C14H12F12I2N2 (P-1), at 2 GPa by rVV10 (remark: doubtful) => hole mass (harmonic mean over directions) 3.593 m_e